Computed values

Calculations on the reaction [C4H10O3P]* + Ru(dmbd)(CO)3 → [C4H10O3P]Ru(dmbd)(CO)2* + CO (Ru(dmbd)(CO)3 = tricarbonyl(2,3-dimethylbutadiene)ruthenium) at a full inhibitor layer of butylphosphonic acid (bound by BuPO3H2 + OH* → PC4H10O3* + H2O; 3.4 per nm²), less one molecule per cell, on amorphous SiO2 surface with an OH density of 4.1 nm⁻² (in-plane cell area 1.45 nm², pressure of the gas 10 Pa) with transition-state theory on rev-vdW-DF2//r2SCAN+rVV10 (remark: not checked against measurements; a higher saddle may lie on the way; an unconfirmed saddle; one patch of a glass that a learned potential made; the reference layer relaxed to a lower form; the slab has a lower form; with estimated vibrations) yield a log10 of the site-normalised net rate (s⁻¹) at 150 °C, parallel reactions not considered of -13.8, a log10 of the site-normalised net rate (s⁻¹) at 250 °C, parallel reactions not considered of -11.3 and a log10 of the site-normalised net rate (s⁻¹) at 350 °C, parallel reactions not considered of -9.7.